Calculated properties

[PBE+D3(BJ)] β-Si3N4(0001), d_slab = 7.3 Å: ionization energy = 5.8 eV
[LDA] 1T-SnSe2 (P-3m1), sheet, 1 layer: ionization energy = 6.2 eV
[SCAN] beta-Ge3N4(0001), d_slab = 4.6 Å: ionization energy = 6.3 eV
[RPBE] zinc-blende AlAs(110), d_slab = 10.1 Å: ionization energy = 5.1 eV; vs observed: AlAs (F-43m): ionisation energy = 6 eV
[r²SCAN] hexagonal Hf3Sb2S3(10-10) (P-62m), d_slab = 6.2 Å: ionization energy = 3.6 eV
[PBE0@PBE] rhombohedral AuAgI2(11-20) (R3m), d_slab = 6.8 Å (remark: doubtful: the cells may differ in a second way, such as a distortion that only some of them made, so their differences needn't come from the stated change): ionization energy = 6.6 eV
[HSE06@PBE] rock-salt SrO(001) (Fm-3m), d_slab = 7.7 Å: ionization energy = 4.9 eV
[HSE06@PBE] orthorhombic ordered Ge0.5Si0.5O2(010) (Cmmm), d_slab = 12.3 Å: ionization energy = 9.1 eV
[PBE] Al4As3Sb (R3m), (11-20) surface, 10.4 Å film: ionization energy = 5.0 eV
[PBEsol] GeSi2N4 (P21/m), (010) surface, 4.4 Å film: ionization energy = 6.0 eV
[PBE] trigonal Ga3P2Sb(11-20) (P3m1), d_slab = 7.9 Å: ionization energy = 4.9 eV
[PBE0@PBE] Hf3S5Te, sheet: ionization energy = 6.6 eV